formula  system  functional  remark  result
IrCl3* + B* → IrCl2* + BCl* over Ir(111) at an B precoverage of 21.3 per nm²  supercell area of 1.03 nm²  harmonic transition-state theory on r2SCAN+rVV10//rev-vdW-DF2  the same calculation in rev-vdW-DF2 missed its lab check on clean surfaces' barriers; the surface itself rearranges; it may split as it lands; the saddle has no imaginary mode on a rigid slab; the layer rearranges into a higher form than its reference, and a lower one may exist; the search may have missed a lower arrangement of the layer; the barrier may be too low, as DFT didn't follow the whole path; may be too fast, as any rise to the separated fragments isn't counted  log10 of the forward rate constant in s⁻¹ at 200 °C, per site at unit coverages 7.7; log10 of the forward rate constant in s⁻¹ at 300 °C, per site at unit coverages 8.7; log10 of the forward rate constant in s⁻¹ at 400 °C, per site at unit coverages 9.4
the reaction MoO2F2* → MoOF2* + O* on Mo(110) precovered with 10.7 F per nm²  1.12 nm² cell  harmonic transition-state theory on r2SCAN+rVV10//rev-vdW-DF2  the same calculation in rev-vdW-DF2 missed its lab check on clean surfaces' barriers; the layer rearranges into a higher form than its reference, and a lower one may exist; the layer has a lower arrangement that the search missed; only an estimate, as no saddle converged; may be too fast, as any rise to the separated fragments isn't counted  log10 kf(200 °C) in s⁻¹ 10.1; log10 kf(300 °C) in s⁻¹ 10.5; log10 kf(400 °C) in s⁻¹ 10.9
cyclo[CH2CH2CH2CH2CH]* -> cyclo[CH2CH2CH2CHCH]* + H* on Al-terminated Ni2Al3(10-11)  -  harmonic transition-state theory on RPBE//rev-vdW-DF2  -  log10 kf(200 °C) in s⁻¹ 2.6; log10 kf(300 °C) in s⁻¹ 4.5; log10 kf(400 °C) in s⁻¹ 5.8; 300 °C reverse rate constant per site at unit coverages, log10(k/s⁻¹) 2.3
*NH3 → *NH2 + *H on Ru(0001) predosed with chlorine to 6.9 atoms nm⁻²  supercell area of 1.02 nm²  harmonic transition-state theory on optB88-vdW//rev-vdW-DF2  the same calculation in rev-vdW-DF2 missed its lab check on clean surfaces' barriers  log10 kf(200 °C) in s⁻¹ -3.5; log10 kf(300 °C) in s⁻¹ -0.5; log10 kf(400 °C) in s⁻¹ 1.7; 300 °C reverse rate constant per site at unit coverages, log10(k/s⁻¹) 5.7; log10 of the reactive uptake coefficient at 300 °C, excluding site blocking by the layer -7.4
reaction Cu(P(CH3)3)(acac)* → Cu(CH3C(O)CHC(CH2)O)(P(CH3)3)* + H* on Al-terminated θ-CuAl2(001) precovered with 16.4 H per nm²  1.83 nm² cell, acac: acetylacetonate  harmonic transition-state theory on r2SCAN+rVV10//rev-vdW-DF2  the same calculation in rev-vdW-DF2 missed its lab check on clean surfaces' barriers; the surface itself rearranges; a bond is so stretched that an adsorbate may be little more than its pieces; the layer rearranges into a higher form than its reference, and a lower one may exist; an adsorbed state may be short-lived; it may split as it lands; may include a further rebuilding of the surface; a lower path, on which other bonds change too, may exist; may be too fast, as any rise to the separated fragments isn't counted  log10 kf(200 °C) in s⁻¹ -7.0; log10 kf(300 °C) in s⁻¹ -3.5; log10 kf(400 °C) in s⁻¹ -1.0
the reaction Mo(PF3)* → Mo* + PF3* on Mo/N-terminated β-Mo2N(001)  -  harmonic transition-state theory on RPBE//rev-vdW-DF2  further bonds break past the saddle  log10 kf(200 °C) in s⁻¹ 8.3; log10 kf(300 °C) in s⁻¹ 8.9; log10 kf(400 °C) in s⁻¹ 9.4; 300 °C reverse rate constant per site at unit coverages, log10(k/s⁻¹) 11.2
the reaction Rh(EtCp)(cod)* + O* → Rh(EtCp)* + cyclo[CH(O)CH2CH2CHCHCH2CH2CH]* on Rh(211)  cod: 1,5-cyclooctadiene  harmonic transition-state theory on RPBE//rev-vdW-DF2  an adsorbate's ring lies on the surface, and has nearly left its metal; the barrier may be far too high, as the path may not begin at the reactant's lowest pose; only an estimate, as no saddle converged  log10 of the forward rate constant in s⁻¹ at 200 °C, per site at unit coverages -13.1; log10 of the forward rate constant in s⁻¹ at 300 °C, per site at unit coverages -8.7; log10 of the forward rate constant in s⁻¹ at 400 °C, per site at unit coverages -5.6; 300 °C reverse rate constant per site at unit coverages, log10(k/s⁻¹) -19.8
the reaction NiCp(NO)* → Ni(NO)* + (Cp)* on Ni/Si-terminated NiSi(111) precovered with 7.8 Ni per nm²  1.16 nm² cell  harmonic transition-state theory on rev-vdW-DF2  this method missed its lab check on clean surfaces' barriers; may be too fast, as any rise to the separated fragments isn't counted  log10 kf(200 °C) in s⁻¹ 7.6; log10 kf(300 °C) in s⁻¹ 8.5; log10 kf(400 °C) in s⁻¹ 9.2; log10 of the probability of reaction per surface impingement from the gas at 300 °C 0.0
*CH3CNC(CH2)CH2 → *CH2C(CH2)NCCH2 + *H on the Co/Si-terminated CoSi2(110) facet  -  harmonic transition-state theory on rev-vdW-DF2  this method missed its lab check on barriers; the surface itself rearranges  log10 kf(200 °C) in s⁻¹ 7.2; log10 kf(300 °C) in s⁻¹ 8.2; log10 kf(400 °C) in s⁻¹ 8.8
reaction Hf(NH3)(Cp)* → Hf(Cp)* + NH3* on Hf/N-terminated HfN(100)  -  harmonic transition-state theory on RPBE//rev-vdW-DF2  only an estimate, as no saddle converged  log10 kf(200 °C) in s⁻¹ 12.3; log10 kf(300 °C) in s⁻¹ 12.5; log10 kf(400 °C) in s⁻¹ 12.6; 300 °C reverse rate constant per site at unit coverages, log10(k/s⁻¹) 7.0
reaction Ni(dmap)2* → Ni(CH3N(CH3)CH2C(CH3)O)(dmap)* + H* on Al/Ni-terminated NiAl(110) precovered with 21.9 Ni per nm²  1.64 nm² cell, dmap: 1-dimethylamino-2-propoxide  harmonic transition-state theory on r2SCAN+rVV10//rev-vdW-DF2  the same calculation in rev-vdW-DF2 missed its lab check on clean surfaces' barriers; may include the slab's own magnetism; may be too fast, as any rise to the separated fragments isn't counted  log10 kf(200 °C) in s⁻¹ 3.9; log10 kf(300 °C) in s⁻¹ 5.6; log10 kf(400 °C) in s⁻¹ 6.8; log10 of the probability of reaction per surface impingement from the gas at 300 °C 0.0
reaction Cu(hfac)(vtms)* + H* → Cu(vtms)* + Hhfac* on Al/Cu-terminated η2-CuAl(001) (axes b < c < a)  Hhfac: hexafluoroacetylacetone (enol), hfac: hexafluoroacetylacetonate, vtms: vinyltrimethylsilane, SiC5H12  harmonic transition-state theory on rev-vdW-DF2  this method missed its lab check on barriers; the saddle is only one stage's, and another may be higher; DFT didn't follow the whole path  log10 of the forward rate constant in s⁻¹ at 200 °C, per site at unit coverages -2.0; log10 of the forward rate constant in s⁻¹ at 300 °C, per site at unit coverages 0.6; log10 of the forward rate constant in s⁻¹ at 400 °C, per site at unit coverages 2.4; 300 °C reverse rate constant per site at unit coverages, log10(k/s⁻¹) 1.4